Calculated properties

1. Mo₃N₂ (R3̄c), (101̄1) slab, t_film = 4.2 Å: r2SCAN+SOC (remark: doubtful: it includes the strain energy of another functional's geometry) surface energy 2.07 J/m2